First-principles data

1. free-standing (101) slab of tetragonal (P42/nmc) ZrO2 with 5 cation layers, indexed on a 3.6 × 3.6 × 5.2 Å cell, in-plane lattice relaxed, with areas as cut, bare: r2SCAN+rVV10 (remark: the same calculation in HSE06 missed its lab check; the k-mesh can miss a band edge) average bulk-referenced IP of the two surfaces 7.73 eV
2. a free-standing (001) film of 4 cation layers cut from polar orthorhombic (Pca21) Hf0.5Zr0.5O2, polar axis c, Hf and Zr in alternate planes, with 1 × (F⁻ added on the positive face and O replaced by F on the negative face) per 26 Å² cell: r2SCAN+rVV10 (remark: the same calculation in HSE06 missed its lab check; the k-mesh can miss a band edge) depth of the bulk valence band maximum below the vacuum level of the positive polar face 6.93 eV, ionisation energy from the bulk band edge (polarisation's negative face) 7.94 eV